{"formula": "H-covered Ge(111) with one adatom bound to each topmost Ge", "case": "etch step (*Ge)Ge(OH)3 + H2O(g) → *GeH + Ge(OH)4(g) (H2O breaking the last Ge-Ge back bond), A_cell = 1.25 nm²", "xc": "r2SCAN+rVV10", "Ge-O distance at the transition state (a bond that the reaction forms) [Å]": 1.94, "Ge-H distance at the transition state (a bond that the reaction forms) [Å]": 2.15, "O-H distance at the transition state (a bond that the reaction breaks) [Å]": 1.04, "Ge-Ge distance at the transition state (a bond that the reaction breaks) [Å]": 3.39}